Calculations on InNiCuF6 (space group P-31c) with r2SCAN+U yield a Cu phonon band center of 105 cm⁻¹, a Ni phonon band center of 227 cm⁻¹, an In phonon band center of 168 cm⁻¹ and a F phonon band center of 280 cm⁻¹.